Calculated properties

amorphous InGaZnO4, Ga atom (bonded to 4 O; 3.81 Å from the defect) at an O vacancy holding one H (charge -1; as H on metal; the missing O was bonded to 3 In and 1 Ga; nearest metals In at 1.6 Å, In at 1.8 Å, In at 2.2 Å, Zn at 3.5 Å and Ga at 3.6 Å) by LAK on r2SCAN geometries (remark: such values missed their lab check; a learned potential made the glass; metals trap two of the electrons, and in HSE06 such forms are almost never as stable as charge +1; the sign means little, as η is near 1) -> quadrupole coupling C_Q of ⁷¹Ga -15.0 MHz